Calculated properties

When the Ca₄S₃(10-11) surface in R-3m (10.2 Å thick film) is calculated with N12, the vacuum work function is 3.52 eV.
We ran PBEsol on a neutral Nb-on-Ti antisite in TiNbCSn in P-3m1 (32-atom cell, from the pure elements) and found that its formation enthalpy is 0.58 eV.
When F substituting for O (site 3 of 4) in V2TiMoO8 in Cmm2 (1 in 16) is calculated with r2SCAN, the D(E) averaged from about 0.4 eV below to about 0.4 eV above EF is 0.332 states/eV per atom, the spin polarization ratio near the Fermi energy is 97.54 %, the net magnetic moment of the simulation cell (spin only) is 9 μ_B and the max. atomic spin moment ms is 1.392 μ_B.
When SrNb5O8 in P4/m is calculated with HSE06, the D(E) averaged from about 0.4 eV below to about 0.4 eV above EF is 0.124 states/eV per atom.
We ran rVV10 on a neutral Cu vacancy (9-fold site) in Cu2Te in C2/m (24-atom cell) and found that its D(E) averaged from about 0.4 eV below to about 0.4 eV above EF is 0.290 states/eV per atom.
When the NiAgBi₂(10-10) surface in P-3m1 (11.1 Å thick film) is calculated with r2SCAN+rVV10, the vacuum work function is 4.20 eV.
When a nanosheet of SiSbTe₃ in R-3 (1-layer) is calculated with r2SCAN+D3(BJ), the average distance from each atom to its closest neighbor is 2.591 Å, the separation of the outermost nuclei along the surface normal is 3.923 Å and the unit-cell parameter a is 7.190 Å.
We ran RS-DDH on a Pt-on-Zn substitution (Pt_Zn) in ilmenite-type ZnSiO₃ (25% Pt-doped) and found that its calculated max. energy gap near EF is 4.213 eV, its calculated energy gap between occupied and unoccupied states is 4.213 eV, its net magnetic moment of the simulation cell (spin only) is 2 μ_B and its max. atomic spin moment ms is 1.332 μ_B.
When the neutral Sc vacancy (V_Sc) in ScRuGa in P-62m (periodic cell with 27 atoms) is calculated with r2SCAN+SOC, the D(E) averaged from about 0.4 eV below to about 0.4 eV above EF is 0.528 states/eV per atom.
When AgBSe₂ in I-42d is calculated with MACE-MPA-0 (machine-learned potential), the formation energy is -0.07 eV per atom.
When the PtNiGa(110) surface in C2/m (10.2 Å thick film) is calculated with optPBE-vdW (remark: doubtful: it includes the strain energy of another functional's geometry), the E_surf is 1.73 J/m².
We ran r2SCAN on a Ga-on-Al substitution (Ga_Al) in MgZr₆Al in P4/mmm (1/4 substitution) and found that its unit-cell parameter a is 4.430 Å, its c-axis length is 8.820 Å, its mean dopant-site bond length (CN = 12) is 3.093 Å and its relative change in volume per atom is -0.286 %.